Relaxed structures from a DFT study of these cases:
- solid Mg(thf)(C5H5)2; molecular crystal
- gaseous Mg(thf)(C5H5)2

They can include metastable forms, forms that only their symmetry keeps from distorting, and reference structures, such as a clean host or a free molecule. Many lattices were held, and may come from another functional.

The crystal (MgC14H18O), relaxed in rev-vdW-DF2 with the lattice free:
{"group": "C2/c", "cell": {"a": 12.218, "b": 9.633, "c": 11.26, "beta": 117.69}, "sites": [["C", "8f", 0.0131, 0.4094, 0.8235], ["C", "8f", 0.027, 0.4454, 0.16], ["C", "8f", 0.1186, 0.0109, 0.6791], ["C", "8f", 0.1508, 0.0474, 0.8134], ["C", "8f", 0.1599, 0.1276, 0.1789], ["C", "8f", 0.2108, 0.0687, 0.3966], ["C", "8f", 0.2181, 0.1757, 0.3136], ["H", "8f", 0.0257, 0.403, 0.4419], ["H", "8f", 0.0398, 0.3295, 0.6554], ["H", "8f", 0.0688, 0.076, 0.5909], ["H", "8f", 0.1126, 0.3942, 0.8906], ["H", "8f", 0.127, 0.4401, 0.1916], ["H", "8f", 0.1302, 0.1456, 0.8466], ["H", "8f", 0.1513, 0.1853, 0.0915], ["H", "8f", 0.2412, 0.222, 0.6537], ["H", "8f", 0.2461, 0.0736, 0.5049], ["Mg", "4e", 0, 0.1407, 0.25], ["O", "4e", 0, 0.3574, 0.25]]}

A free molecule (14 C, 18 H, 1 Mg and 1 O atoms), relaxed in rev-vdW-DF2:
34
pbc="F F F"
H -0.495 -1.905 1.586
H 0.588 -0.792 2.493
H 1.875 -1.59 -1.07
H 2.49 -0.025 -0.434
H 1.339 -3.389 1.021
H 1.894 -2.853 2.631
H 3.25 -1.05 1.63
H 3.547 -2.409 0.513
H -3.174 -1.244 -0.356
H -3.415 1.125 -1.635
H -0.908 -2.43 -1.222
H -1.311 1.392 -3.303
H 0.237 -0.808 -3.056
H 1.255 3.1 -0.753
H -1.387 3.519 -1.14
H 1.557 1.803 1.596
H -2.713 2.5 0.978
H -0.896 1.445 2.675
O 0.72 -0.697 0.416
C 0.518 -1.476 1.63
C 2.026 -0.985 -0.16
C 1.634 -2.511 1.619
C 2.772 -1.749 0.926
C -2.469 -0.831 -1.076
C -2.607 0.409 -1.765
C -1.288 -1.463 -1.548
C -1.497 0.552 -2.636
C -0.675 -0.604 -2.496
C 0.453 2.781 -0.089
C -0.938 3.02 -0.283
C 0.611 2.117 1.157
C -1.635 2.478 0.826
C -0.676 1.91 1.715
Mg -0.679 0.657 -0.393

A free molecule (14 C, 18 H, 1 Mg and 1 O atoms), relaxed in rev-vdW-DF2:
34
pbc="F F F"
H 0.649 -2.507 0.303
H -0.911 -2.353 -0.58
H -0.924 -0.165 2.609
H -2.041 0.368 1.303
H -0.492 -2.978 2.407
H -1.591 -3.807 1.269
H -3.039 -1.821 1.116
H -2.651 -1.863 2.856
H 3.493 -0.184 -1.006
H 2.926 2.425 -1.412
H 2.491 -0.89 1.403
H 1.595 3.338 0.751
H 1.322 1.289 2.492
H -2.143 2.339 -0.836
H 0.065 3.199 -2.136
H -2.427 -0.3 -1.334
H 1.133 1.097 -3.449
H -0.41 -1.066 -2.962
O -0.411 -0.771 0.687
C -0.403 -2.195 0.388
C -1.437 -0.471 1.681
C -1.16 -2.834 1.542
C -2.22 -1.768 1.851
C 2.943 0.465 -0.326
C 2.662 1.844 -0.531
C 2.423 0.096 0.945
C 1.95 2.32 0.6
C 1.801 1.239 1.515
C -1.472 1.722 -1.432
C -0.319 2.181 -2.133
C -1.631 0.341 -1.713
C 0.244 1.075 -2.821
C -0.562 -0.068 -2.551
Mg 0.547 0.702 -0.496
